Simulation summary

| Compound | Space group | Case | Functional | Result |
|---|---|---|---|---|
| DyPt4In4 | #194 | - | r²SCAN | ħω_p,a 5.9 eV; plasma energy along the c axis 2.9 eV |
| KAs | #19 | - | r²SCAN+rVV10 and r²SCAN | max. longitudinal piezo coefficient e 0.08 C m⁻²; maximum shear piezoelectric charge constant 14.9 pC/N; magnitude of dh 0.0 pC/N; max. thickness-mode k² 0.3 %; maximum squared thickness-shear coupling factor 2.1 %; highest transverse thin-film piezoelectric coefficient e31,f 0.22 C m⁻² |
| Ga2Al2GeO8 | #12 | T/K = 600 | r²SCAN | median group velocity vg of the heat carriers in the most thermally resistive direction 3.2 km/s; median phonon lifetime (heat-carrying modes, minimum-κ direction) 9.1 ps |
| MgZn4S5 | #156 | T/K = 300 | r²SCAN | 50% quantile of the κL-weighted phonon frequency distribution for a 100 nm grain size 73 1/cm; 90% quantile of the κL-weighted phonon frequency distribution for a 100 nm grain size 145 1/cm |